First-principles data

[r2SCAN] δ-molybdenum mononitride (P6_3mc, No. 186): magnetization M = 0.0 Bohr magnetons per atom
[r2SCAN+D4] hcp thulium (P6_3/mmc, No. 194) (remark: 4f moments left out): magnetization M = 0.6 Bohr magnetons per atom [measured: saturation moment per atom = 7.14 μB (extrapolated to 0 K)]